Calculated properties

scalar-relativistic MP2 predicts that the Na–Na pair (neutral atoms, isolated) (head-on approach along the lowest potential curve found, at the stated c.m. energy) (remark: not checked against measurements) has a minimum interatomic separation R_min in a collision at 1000 eV of 0.3276 Å and a minimum interatomic separation R_min in a collision at 3000 eV of 0.1955 Å.